Calculated properties

When a surface O atom (bonded to H and Si, and to Hf of the adsorbate; donating an H bond to O; level with the adsorbate-free surface's top heavy atom) beside the adsorbed product of the step O-Hf(NEtMe)3* + N2H4 → O-Hf(NEtMe)2(NHNH2)* + HNEtMe (earlier: Hf(NEtMe)4 binds at O-H and loses NEtMe as HNEtMe) on OH-terminated α-cristobalite SiO2(101) bearing 4.9 single Si–OH groups per square nanometer (adsorbate coverage of 0.61 per nm²) is calculated with HSE06 ΔSCF on r2SCAN+rVV10 geometries (remark: its lab check passed, but had no case like this; the product may have lower forms), the O 1s XPS peak position on a binding-energy scale zeroed at the adsorbate-free surface's vacuum level and calibrated with one measured line is 538.52 eV and the O 1s core-level shift with respect to the substrate line is 0.57 eV. We ran PBEsol ΔSCF on r2SCAN+rVV10 geometries on a surface O atom (bonded to H and In, and to Al of the adsorbate; donating an H bond to O; 0.1 Å above the adsorbate-free surface's top heavy atom) beside the adsorbed product of the step O-AlCl2* + H2O → O-AlCl(OH)* + HCl (earlier: AlCl3 monomer binds at O-H and loses Cl as HCl) on amorphous InGaZnO4 with 6.9 OH per nm² (coverage 0.86 per nm²) (remark: its lab check passed, but had no case like this; one small patch, and a learned potential made the glass; the surface is metastable, as it has a lower form; the product may have lower forms) and found that its O 1s XPS peak position on a binding-energy scale zeroed at the adsorbate-free surface's vacuum level and calibrated with one measured line is 536.39 eV and its O 1s core-level shift with respect to the substrate line is 1.75 eV.